We ran PBEsol ΔSCF on r2SCAN+rVV10 geometries on a C atom (in C7H6O; bonded to H and 2 C; one of 5 alike) of reacted benzaldehyde (inserted into a surface Si-O bond) on amorphous SiO2 with 4.1 OH per nm² (coverage 0.69 per nm²) (remark: not checked against measurements; one small patch, and a learned potential made the glass; the surface is metastable, as it has a lower form; other products may be lower) and found that its core-level C 1s binding-energy shift (relative to C bonded to H and 2 C in gaseous benzaldehyde, a mean over 5 such atoms) is -0.63 eV. When a C atom (in C2H5Zn; bonded to 3 H and C) of the adsorbed product of the step O-H* + ZnEt2 → O-ZnEt* + C2H6 on am-HfO$_2$ with a surface OH concentration of 6.7 per nm² (surface concentration Γ = 0.84 nm⁻²) is calculated with r2SCAN ΔSCF on r2SCAN+rVV10 geometries (remark: not checked against measurements; one small patch, and a learned potential made the glass; the product may have lower forms), the C 1s binding energy shift vs. C bonded to 3 H and C in gas-phase DEZ is -1.32 eV, the initial-state part of the C 1s shift (relative to C bonded to 3 H and C in gaseous ZnEt2) is -0.05 eV and the final-state contribution to the C 1s core-level binding-energy shift relative to C bonded to 3 H and C in gas-phase ZnEt2 is -1.27 eV.